| Compound | System | Functional | Remark | Dopant segregation energy (mid-film reference, negative when segregation is favored) [eV per La] |
|---|---|---|---|---|
| free-standing α-Al₂O₃(011̄2) slab (corundum, R3̄c) with 8 cation layers | p(2×2), bare surfaces, 1 La_Al per 97 Å² cell in the first subsurface cation layer, hkl on a = 4.8, b = 4.8, c = 13.0 Å | r²SCAN+rVV10 | this method missed its lab check | -1.056 |
| a free-standing (010) film of 6 cation layers cut from polar orthorhombic (Pca21) Hf0.5Zr0.5O2 | polar axis c, Hf and Zr in alternate planes, 2×1 cell, bare, doped with 2 La for Hf and 1 O vacancy per 53 Å² cell, dopants in the second cation layer | one-shot HSE06 on r²SCAN+rVV10 orbitals and geometries | the same calculation in r2SCAN+rVV10 missed its lab check; includes a move of the O vacancy to the surface; the doped film is only metastable with the dopants in the middle | -0.055 |